compound, symmetry, case, method, remark, result
NiCo₅, P6̄2m, -, MEAM (force field), without LO-TO splitting, highest zone-center phonon 295 cm-1
AgTiZr, Cm, -, r2SCAN meta-GGA, -, calculated band gap 0.00 eV
TaTi₂Ge, P4/mmm, -, PET-MAD-S 1.6 (machine-learned potential), -, bulk modulus 134 GPa
CuPt₆Co₅, -, "slab model of the (010) surface, film thickness ca. 11 Å, Miller indices {110} in the underlying tetragonal lattice, Ni substitution at the outermost Co positions", HISS, "doubtful: the run may have ended in a false, metastable or unconverged electronic or spin state", work function 5.20 eV
Ca2Pt4Zn3Ga, P-4m2, "neutral Ca interstitial, 30-atom cell", MS0, -, density of states within about 0.4 eV of the Fermi level 0.335 states/eV per atom
In2Te, C2/m, "(001) surface, 6.2 Å film", r2SCAN meta-GGA, -, work function 3.67 eV
K2SCl6, C2/m, -, DFT (PBEsol), -, volume 24.9 Å³/atom
GaCuTa₄, I422, "substitutional cobalt impurity at the copper site, 1/4 substitution", DFT (PBEsol), -, density of states within about 0.4 eV of the Fermi level 0.763 states/eV per atom
Ni₄Pt₂Fe₃Mn₃, P2/m, "neutral antisite platinum on the manganese sublattice (next to 4 Mn, 6 Ni and 2 Pt), supercell size: 36 atoms, reference: pure elements", r2SCAN meta-GGA, doubtful: it includes the strain energy of another functional's geometry, formation energy -0.17 eV
InBiTe2, R3m, -, SevenNet-0 (machine-learned potential), -, elastic constant C44 11.91 GPa; Poisson's ratio (Hill average) 0.340; longitudinal speed of sound in a polycrystal 2.470 km/s; transverse speed of sound in a polycrystal 1.218 km/s; elastic Debye temperature 123.3 K
Cd₃ZnBe₄S₂Te₆, Fmm2, -, HSE06 hybrid DFT, -, mean distance from Zn to its 4 nearest neighbours 2.509 Å
AuRbSe, Cmcm, "substitutional lead impurity at the gold site, 1/8 substitution", DFT (PBEsol), -, net spin moment of the cell 1 μB; largest spin moment on one atom 0.195 μB